First-principles data

Within HSE06, trigonal IO6SrTl (space group P312) is found to have a theoretical min. direct gap of 3.307 eV.
trigonal Ag2CaS2 (space group P-3m1) was studied in LDA, where its Debye temperature Θ_D from the average sound velocity equals 300.4 K.
Within r2SCAN, orthorhombic Ir5Pt (space group Cmmm) is found to have a D(E) averaged from about 0.2 eV below to about 0.2 eV above E_F of 0.991 states/eV per atom.
orthorhombic copper germanium sulfide (space group Imm2) was studied in r2SCAN (remark: without LO-TO splitting), where its top zone-centre optical mode equals 398 cm-1.
Within WC, FeCo2AlC (space group P4/mmm) (+2% biaxial strain in the (100) plane) is found to have a theoretical band gap of 0.0 eV.
Within TASK, tetragonal CdNa2SnTe4 (space group I-4) (remark: doubtful) is found to have an electron effective mass of 1.63 m_e.
monoclinic O5Sb2Sr2 (space group C2/m) was studied in HSE06, where its mean atomic volume equals 18 A^3/atom.
Os2N (space group P63/mmc) was studied in r2SCAN+rVV10, where its ΔH_f equals 0.7 eV per atom.
Within DD-PBE0, CaCO3 (space group R32) is found to have a theoretical min. direct gap of 9.328 eV.
Within MS-PBEl, rhombohedral ordered ScSe0.5S0.5 (space group R-3m) is found to have a ΔH_f of -1.7 eV per atom.
Within PBEsol, triclinic LiC2HO2 (space group P-1) (uniaxially strained by -1.5% along [100]) is found to have a theoretical min. direct gap of 3.195 eV.
Within BEEF-vdW, rhombohedral Pb4SSe4Sn (space group R3m) is found to have a theoretical band gap of 0.5 eV.
tetragonal As2Si2TaW (space group P4mm) was studied in HSE06, where its ΔH_f equals -0.4 eV per atom.
MgCuZn2 (space group I4/mmm) was studied in PBEsol, where its mean atomic volume equals 14 A^3/atom.
orthorhombic ordered Sc0.25Ga0.25Al0.5N (space group Pmm2) was studied in vdW-DF2, where its bulk modulus B equals 156 GPa.
high-pressure clinoenstatite (MgSiO3) (space group C2/c) (at 2 GPa) was studied in PET-MAD-S 1.6 (machine-learned potential), where its lowest q = 0 optical phonon frequency ν_opt (minus sign if imaginary) equals 170.3 cm-1.
Within r2SCAN, tetragonal GeHf2 (space group I4/mcm) (uniaxially strained by -1% along [110]) is found to have a mean transverse strain ε_trans of 0.238 %.
Within HSE06, tetragonal CaPdSi (space group P4/nmm) is found to have a ΔH_f of -0.7 eV per atom.
Within r2SCAN, tetragonal ordered Mg0.25Hg0.5Zn0.25S (space group I-42m) is found to have a m_h* (harmonic average over directions) of 0.339 m_e.
Within PBEsol, tetragonal SiTiY (space group P4/nmm) is found to have a mean atomic volume of 20 A^3/atom.
BAl2N3 (space group Cc) was studied in r2SCAN+D4, where its orientationally averaged electronic relative permittivity ε_r,∞ equals 4.482 and its isotropically averaged refractive index n(λ → ∞) equals 2.117.
Pb3CdTeS3 (space group Pmmm) was studied in r2SCAN, where its highest Γ-point phonon frequency of the simulation cell equals 218.1 cm-1.
monoclinic Ga3Sc4Si5 (space group Cm) was studied in PBEsol, where its mean atomic volume equals 17 A^3/atom.
Within PBEsol, monoclinic ordered Cs0.75Rb0.25Br2 (space group Cm) (remark: doubtful) is found to have an electron effective mass of 0.76 m_e.